r2SCAN ΔSCF on r2SCAN+rVV10 geometries run on hydroxylated monoclinic HfO₂(-111) slab carrying 2.3 terminal OH groups, 2.3 bridging OH groups and 2.3 H₂O molecules per square nanometer of surface, surface Hf atom (bonded to 6 O, and to Cl of the adsorbate; 2.0 Å below the adsorbate-free surface's top heavy atom) beside intact adsorbed SiMe3Cl, adsorbed at an areal density of 0.76/nm² (remark: its lab check passed, but had no case like this; its calibration, in a metal, may not carry over; less sure for a transition metal in a compound) finished: Hf 4f7/2 binding energy (referenced to the vacuum level of the adsorbate-free surface, calibrated to one measured line) = 21.17 eV